First-principles data

crystal & space group & system & functional & remark & electron effective mass [mₑ] \\
\hline
trigonal In2Ga2SSe3 & P3m1 & - & rVV10 & - & 0.08 \\
orthorhombic Ag2AlInTe4 & P222_1 & 2 + 2 superlattice & LDA & - & 0.06 \\
monoclinic zirconium(IV) chloride & P2/c & - & PBE+D3(BJ) & doubtful & 3.11 \\
orthorhombic ordered Cs0.5Rb0.5O & Pmmm & 2 + 2 superlattice & PBEsol & - & 0.61 \\
monoclinic Cd2ZnHgS2Se2 & Pm & 1 + 1 superlattice & PBE & doubtful: the gap is so narrow that the bands may be inverted & 0.04 \\
ScYInGaN4 & R-3m & 2 + 2 superlattice & PBEsol & - & 0.40 \\
monoclinic Sc2In2AlGaN6 & Cm & 2 + 2 superlattice & PBE & - & 0.22 \\
orthorhombic germanium(IV) sulfide & Ibam & - & PBE+D3(BJ) & - & 0.62 \\